DFT results

Crystal  Case  Method  Remark  Result
a-InGaZnO (In:Ga:Zn = 4:2:3)  O atom (bonded to 1 In and 2 Ga at 1.87 to 2.09 Å), non-defective cell, melt-quench realization 4  LAK on r²SCAN geometries  such values missed their lab check; a learned potential made the glass  ¹⁷O quadrupolar coupling constant C_Q 4.00 MHz
InGaZnO4 with an amorphous structure  O atom (bonded to 1 In and 3 Zn; 2.89 Å from the defect) at interstitial H (charge -1; as H on metal; nearest metals Zn at 1.7 Å, Zn at 1.7 Å, Ga at 2.8 Å, Zn at 3.4 Å and Ga at 3.5 Å)  HSE06 on r²SCAN geometries  such values missed their lab check; a learned potential made the glass; usually not the lowest form at this charge; includes a lasting rearrangement of the glass  ¹⁷O quadrupolar coupling constant C_Q -2.36 MHz
amorphous In2O3  O atom (bonded to 5 In; to 4 In without the defect; 2.76 Å from the defect) at an O vacancy holding one H (charge +1; as H on metal; the missing O was bonded to 3 In; nearest metals In at 1.9 Å, In at 2.3 Å, In at 2.4 Å, In at 3.4 Å and In at 4.0 Å)  LAK on r²SCAN geometries  such values missed their lab check; a learned potential made the glass  ¹⁷O quadrupolar coupling constant C_Q -0.92 MHz
a-InGaZnO (In:Ga:Zn = 2:2:1)  O atom (bonded to 1 In and 2 Ga at 1.85 to 2.15 Å), non-defective cell, melt-quench realization 4  DFT (r2SCAN)  such values missed their lab check; a learned potential made the glass  ¹⁷O quadrupolar coupling constant C_Q 5.77 MHz; EFG tensor asymmetry 0.60